Simulation summary

PBEsol gives an Au-for-Pd substitution (AuPd) in PdCo4Mn (space group No. 10) (site fraction 1/6) an electronic DOS in a window of about ±0.4 eV centered on the Fermi energy of 1.036 states/eV per atom, a DOS spin polarization near E_F of -37.15 %, a total magnetization of the cell of 60.56 μ_B and a maximum local spin moment of 3.022 μ_B.